Computed values

r2SCAN meta-GGA run on CaRh4In in F-43m, no. 216 finished: reflectivity for light of wavelength 450 nm = 66 %, reflectivity for light of wavelength 550 nm = 68 %, reflectivity for light of wavelength 633 nm = 71 %, reflectivity for light of wavelength 650 nm = 71 %
r2SCAN+rVV10 run on La5RhTe4 in I4/mmm, no. 139 finished: Rh-site V_zz = 24.8 ×10²¹ V/m², Rh quadrupolar asymmetry parameter η_Q = 0.00
r2SCAN meta-GGA run on Zr6SnBi2 in P-62m, no. 189 finished: bulk modulus = 108 GPa
r2SCAN+U run on Rb2PuBr4Cl2 in C2/m, no. 12 finished: average QTAIM charge of Rb = 0.89 e, average QTAIM charge of Pu = 2.16 e, average QTAIM charge of Br = -0.65 e, average QTAIM charge of Cl = -0.68 e
r2SCAN+U run on SrFeBP2O8(OH)2 in C2/c, no. 15 finished: largest sphere-integrated spin magnetic moment = 4.07 μ_B, mean spin splitting ⟨ΔE_s⟩ of the filled bands (topmost 1 eV) = 0.031 eV, average spin splitting in the lowest 1 eV of unoccupied states = 0.005 eV, energy by which the best altermagnetic configuration is favored over the best non-altermagnetic one = 0.2 meV per magnetic atom
r2SCAN meta-GGA run on Mg2Nb2Ir3 in R-3m, no. 166 finished: unscreened free-electron (Drude) plasma energy = 3.49 eV, minimum unscreened plasma energy over polarizations = 3.14 eV, first (lowest) plasmon energy = 15.28 eV, α_s (opaque sample) = 50 %, VLT (10 nm film) = 23 %, hyperbolic bandwidth = 0.00 eV
r2SCAN meta-GGA run on NiRuP4 in P2/m, no. 10 finished: reflectivity for light of wavelength 450 nm = 50 %, reflectivity for light of wavelength 550 nm = 48 %, reflectivity for light of wavelength 633 nm = 45 %, reflectivity for light of wavelength 650 nm = 44 %
r2SCAN+rVV10 run on HoUSe4 in C2/m, no. 12 (remark: 4f levels left out) finished: theoretical direct gap E_g^dir = 1.06 eV, theoretical electronic band gap E_g with SOC included = 0.82 eV
r2SCAN+rVV10 run on Tl3LaY2Te6 in C2/m, no. 12 finished: NN Y–Te separation = 3.09 Å, NN La–Te separation = 3.20 Å, NN Tl–Te separation = 3.39 Å
r2SCAN meta-GGA run on Sc4O4Se3 in Amm2 finished: density of states effective mass for electrons = 1.2 mₑ, effective DOS N_c (T = 300 K) = 3.4e+19 cm⁻³, energy separation to the next conduction band = 0.84 eV, effective hole mass = 0.46 mₑ, effective hole mass for density of states calculations = 0.69 mₑ, valence band effective density of states N_v at 300 K = 1.4e+19 cm⁻³
HSE06 hybrid DFT run on Sr2La2CoW2O12 in R-3m, no. 166 finished: theoretical band-gap energy = 2.93 eV
r2SCAN meta-GGA run on Ag5ZnGa8 in I-4 finished: unscreened free-electron (Drude) plasma energy = 4.47 eV, minimum unscreened plasma energy over polarizations = 4.07 eV, first (lowest) plasmon energy = 12.22 eV, negative of the ratio of the real to the imaginary part of the permittivity at 633 nm = 1.2, α_s (opaque sample) = 20 %, VLT (10 nm film) = 15 %
r2SCAN meta-GGA run on Ta2NbIr in P4_2/mmc, no. 131 finished: Ta 5d projected DOS at the Fermi level (states/eV per Ta atom) = 0.33, Nb 4d projected DOS at the Fermi level (states/eV per Nb atom) = 0.43, Ir 5d projected DOS at the Fermi level (states/eV per Ir atom) = 0.24
r2SCAN meta-GGA run on Y2Pt3AuSi4 in P-4m2 finished: lightness in the CIE L*a*b* color space = 70, redness (a*) = 6, colour coordinate b* = 1, CIE 1976 a,b chroma = 7
r2SCAN+rVV10 run on CsDyZnTe3 in Cmcm, no. 63 finished: tellurium 5s band centre (filled states only, valence band top at zero) = -10.64 eV, per-atom electron population of the occupied Te(5p) states = 4.9, tellurium 5p band centre (filled states only, valence band top at zero) = -1.95 eV
r2SCAN+rVV10 run on CdPuO2(TeO3)2 in C2/m, no. 12 finished: hull distance = 97 meV atom⁻¹, cohesive energy (E_coh) = 4.46 eV per atom, volumetric mass density = 6.69 g/cm^3, DFT+SOC formation energy = -1.742 eV per atom
r2SCAN meta-GGA run on ScZr2Ni2 in P4/mbm, no. 127 finished: formation energy per atom = -0.34 eV per atom
r2SCAN+rVV10 run on Cs3Sc2As3 in P2_1/m, no. 11 finished: arsenic 4p band centre (filled states only, valence band top at zero) = -1.32 eV
HSE06 hybrid DFT run on BaMn2FeSi2O9 in C2, no. 5 finished: theoretical direct gap E_g^dir = 2.21 eV
r2SCAN+U run on TlSrLaCuO5 in P4mm, no. 99 finished: NN Cu–O separation = 1.90 Å, NN Tl–O separation = 2.04 Å, NN La–O separation = 2.52 Å, NN Sr–O separation = 2.69 Å
r2SCAN meta-GGA run on Ba3LaPt2O9 in C2/c, no. 15 finished: Pt magnetic moment = 0.17 μ_B
r2SCAN meta-GGA run on Ce2CrIrP2O2 in P-4m2, no. 115 finished: magnetization = 0.33 T, spin polarisation at the Fermi level = 74 %
r2SCAN+U+rVV10 shifted to the HSE06 gap run on Cs3Cr2Cl9 in P63/mmc finished: ordinary refractive index at 589 nm = 1.82, refractive index for 589 nm light polarised parallel to the c-axis = 1.84
r2SCAN meta-GGA run on chalcopyrite BeSiN2 in I-42d finished: ⟨V_Bader⟩(Be) = 1.5 Å^3, ⟨V_Bader⟩(Si) = 3.1 Å^3, ⟨V_Bader⟩(N) = 14.3 Å^3